First-principles data

Q: What does r2SCAN meta-GGA give for hexagonal VS2 [#186]?
A: The Curie point Tc is 392 K, the spin-wave stiffness constant D is 715 meV Å² and the exchange constant A is 5.4 pJ/m.

Q: What does r2SCAN meta-GGA give for cubic MnCu4Cl6F [#216]?
A: The Curie point Tc is 132 K, the MFA critical temperature Tc is 154 K, the TCW is 154 K and the magnon band width is 24 meV.

Q: What does r2SCAN meta-GGA give for Pb2MgReO6 [Fm-3m]?
A: The Curie point Tc is 209 K.

Q: What does r2SCAN+U give for monoclinic EuFr2P2O7 [#15]?
A: The Curie point Tc is 0.30 K, the MFA critical temperature Tc is 0.45 K, the TCW is 0.45 K, the magnon band width is 0.050 meV, the spin-wave stiffness constant D is 0.15 meV Å² and the exchange constant A is 0.00 pJ/m.